Within DFT-HSE06, VSe (P63/mmc) (+2.4% uniaxial strain along [1-100]) (remark: not the ground state) is found to have a highest spin magnetic moment among all atomic sites of 2.736 μB. monoclinic Ge₅Si₇C₄ (Pm) (under uniaxial strain of +2% in the [001] direction) was studied in PBEsol+D3(BJ), where its electronic density of states near the Fermi level (within about 0.4 eV) equals 0.106 states/eV per atom. cubic BaSrInVO₆ (F4̄3m) was studied in DFT-PBEsol, where its density ρ equals 6.289 g/cc, its avg. NN distance rNN equals 2.093 Å, its unit-cell edge length a equals 8.011 Å and its average of the 6 shortest interatomic distances from the In site equals 2.130 Å. Within DFT-PBEsol, orthorhombic CaLaGeSn (Amm2) is found to have an incompressibility of 56 GPa. Within r²SCAN+D3(BJ), monoclinic C₈H₄N₂S₂ (P2₁/c) (under 1.5 GPa pressure) is found to have a harmonic average of the effective mass of holes over crystal directions of 2.107 m_0. Within DFT-PBEsol, rhombohedral GeBi₂Se₄ (R3̄m) (ε_biax = +0.8% in the (0001) plane) is found to have a unit-cell edge length a of 3.890 Å, a unit-cell parameter c of 39.70 Å, a density ρ of 7.724 g/cc, an avg. NN distance rNN of 2.788 Å, a minimum first-shell coordination distance d_min of Se of 2.685 Å and a longest Se–X distance (X = first-shell neighbor) of 2.995 Å. monoclinic Ba₂Ni₂Sn (C2/c) was studied in DFT-r2SCAN, where its volume equals 25.6 Å3/atom. Within DFT-PBEsol, monoclinic Sr₄SbNBr₂ (P2₁/m) is found to have a volume of 30.6 Å3/atom. Within DFT-r2SCAN, orthorhombic Rh₂Pd₇ (Fmmm) (remark: doubtful; without LO-TO splitting) is found to have a highest Γ-point phonon frequency of 201 1/cm. tetragonal Ti₂CrN₃ (I4/mmm) ((001)-plane biaxial strain: -2.25%, cell clamped out of plane) was studied in PBEsol+DMFT, where its highest long-lived on-site d-electron moment in the paramagnetic (PM) phase equals 1.512 μB and its largest equal-time local magnetic moment of any d shell equals 2.207 μB. monoclinic TiMo₃Ge₈ (Pm) was studied in MS2, where its calculated Eg equals 0.00 eV. tetragonal CaY₂GaO (P4/mmm) was studied in DFT (LDA), where its enthalpy of formation equals -1.61 eV per atom.